| Compound | Case | Method | Remark | Result |
|---|---|---|---|---|
| bare Co(0001) slab | reaction HfCp(NMe2)3 → Hf(NMe2)3* + C5H5* (HfCp(NMe2)3 = (cyclopentadienyl)tris(dimethylamido)hafnium), in-plane cell area 0.84 nm² | r²SCAN+rVV10 | this method missed its lab check on barriers; from a constrained structure, not a true saddle | TS energy relative to separated reactants -0.99 eV |
| a-InGaZnO4 obtained at a quenching rate of 3 K ps⁻¹ | O atom (bonded to 1 Ga and 3 Zn; to 1 In, 1 Ga and 2 Zn without the defect; 2.59 Å from the defect) at interstitial H (charge -1; as H on metal; nearest metals In at 1.8 Å, Zn at 1.9 Å, Zn at 2.1 Å, Zn at 2.3 Å and In at 3.2 Å) | LAK on r²SCAN geometries | such values missed their lab check; a learned potential made the glass; usually not the lowest form at this charge; includes a lasting rearrangement of the glass | ¹⁷O quadrupole coupling C_Q (eQV_zz/h) 2.62 MHz |